| Compound | Space group | Case | Functional | Remark | Result |
|---|---|---|---|---|---|
| bare W(110) | - | band of the C-H stretch of CH3 bonded to Si and W (mixed with the antisymmetric C-H stretch of CH3 bonded to N; the higher in wavenumber of 2 such; 2 modes per cell) at the reacting site after the step SiMe3(NMe2) → SiMe3* + NMe2*, 1.1 nm² cell | DFT (PBEsol) | not checked against measurements; the product may have lower forms | infrared band strength per cell for out-of-plane polarisation 3.8 km/mol |
| tungsten disilicide | I4/mmm | migration of the H interstitial, tunneling neglected, along the fastest diffusion direction, which lies in the (001) plane | r2SCAN+rVV10 + harmonic transition-state theory on rescaled r2SCAN geometries and vibrations | not checked against measurements | log10 of the diffusion coefficient in m²/s at 100 °C -10.7; log10 of the diffusion coefficient in m²/s at 400 °C -8.6; log10 of the diffusion coefficient in m²/s at 800 °C -7.7; activation energy for diffusion from the Arrhenius slope at 400 °C 0.35 eV; log₁₀[D₀/(m² s⁻¹)] at 400 °C -6.0 |
| magnesium | P6<sub>3</sub>/mmc | (01-12) surface plane, uppermost Mg in a slab model cut with steps, 16.9 Å thick, lateral cell dimensions 3.17 by 15.06 Å | r2SCAN meta-GGA | - | nearest-neighbor Mg-Mg distance 3.085 Å |
| amorphous In-Ga oxide (In:Ga = 1:5) | - | O atom (bonded to 3 Ga at 1.87 to 1.96 Å), defect-free, quenched sample 7 | r2SCAN with semicore states | such values missed their lab check; a learned potential made the glass; the sign means little, as η is near 1 | C_Q(¹⁷O) 4.50 MHz |
| Si-Ge bond oxidation in an aqueous medium with ClO⁻ as the oxidant (SiGe represented by a Si(GeH<sub>3</sub>)<sub>3</sub>-GeH<sub>3</sub> cluster) | - | 3 additional explicit water molecules, 1 M etchant, single-step oxidation | PBE0-D3(BJ)/SMD//B3LYP-D4 | this method missed its lab check; only the oxidant's O transfer was searched, and its Cl transfer may be much faster; ωB97M-V's barriers for Ge and SiGe are far above those from measured etch rates | effective activation Gibbs energy at 25 °C (maximum rise above the lowest preceding minimum, reactants included) 68.2 kJ/mol; log10 of the Eyring rate constant per bond (s⁻¹) at 25 °C and 1 M etchant 0.8 |
| amorphous GaZnO_x (Ga/Zn = 1/5) | - | O atom (neighbours Zn at 1.90 Å (which has 4 O), Zn at 1.94 Å (3 O), Zn at 2.01 Å (4 O), Zn at 2.06 Å (3 O); 2.82 Å from the defect) at an O vacancy (charge 0; the missing O was bonded to 4 Zn; nearest metals Zn at 1.5 Å, Zn at 1.7 Å, Zn at 2.0 Å, Zn at 2.1 Å and Zn at 2.8 Å), spectral broadening 1 eV, measured ZnO peak used as the energy calibration standard | r2SCAN with a full core hole | such values missed their lab check; a learned potential made the glass | onset energy of the oxygen K-edge NEXAFS spectrum at the 0.25 Mb level 531.62 eV; E<sub>centroid</sub> (O K-edge XAS, 528–548 eV) 538.63 eV; oxygen K-edge absorption peak energy (1st of 3 peaks) 536.3 eV; O K-edge XAS peak position (peak 2 of 3) 543.3 eV; energy of the 3rd of 3 absorption maxima at the oxygen K edge 545.5 eV |
| initially bare Si0.5Ge0.5(100), with buckled dimers (p(2×2)), after adsorbing 3.3 O per nm² | - | removal of one surface atom as SiO(g), 1.23 nm² cell | HSE06//r2SCAN+rVV10 | not checked against measurements; a rebuilt layer, which a real surface needn't reach; an upper bound; one random arrangement of the alloy | removal energy of the most easily removed site found, with surface species providing any ligands 3.51 eV |
| ordered Ga<sub>0.75</sub>Al<sub>0.25</sub>P | P-43m | W<sub>i</sub>, alloy with ordered site occupancies | DD-RSH-CAM | a lower state may be missing; this method missed its lab check on levels | zero-phonon line energy E<sub>ZPL</sub> for capture of a hole by the defect with charge 0 1.23 eV; relaxation energy for hole capture in charge state 0 0.14 eV; mean phonon energy ħω for hole capture at q = 0 35 meV; lower limit on the Huang–Rhys factor for hole capture by a center of charge 0 4.1; classical energy barrier for hole capture by multiphonon emission at charge 0 2.07 eV; peak photon energy emitted if hole capture by the 0 charge state is radiative 1.09 eV |